Simulation summary

Task: estimate the r2SCAN result for Al$_{2}$Ga$_{2}$Ni$_{8}$Zn$_{5}$Zr (No. 38).
Answer: energy of formation -0.39 eV/atom

Q: What does r2SCAN+U give for LiCoP<sub>2</sub>O<sub>7</sub> (P2<sub>1</sub>/c, monoclinic)?
A: The volume is 11.3 Å³/atom.